formula & space group & case & theory & remark & result \\
\hline
Rb2OsO2F4 & No. 12 & - & HSE06 hybrid DFT & - & theoretical band gap 3.19 eV \\
Ag2Si & No. 71 & - & r2SCAN meta-GGA & - & volume 16.6 Å³/atom \\
Ti4AuZn & No. 123 & - & r2SCAN meta-GGA & - & resistivity times mean free path, ρλ (along c) 19.37 10⁻¹⁶ Ω m² \\
Ti3W2V & P4/mmm & - & SevenNet-0 (machine-learned potential) & not the ground state & formation energy -0.12 eV/atom \\
Hg4S2SeTe & Cm & - & DFT (PBEsol) & - & lowest optical phonon at the zone centre (negative if imaginary) 15.56 cm⁻¹ \\
LaAgZn2 & No. 166 & - & DFT (PBEsol) & - & volume 21.0 Å³/atom \\
BaNi3 & R-3m & +2% uniaxial strain along [0001] & HSE06 hybrid DFT & - & theoretical band gap 0.00 eV \\
MgBeGe2AsP3 & No. 1 & - & r2SCAN meta-GGA & - & mean electronic relative permittivity 9.662; long-wavelength refractive index (mean over directions) 3.108 \\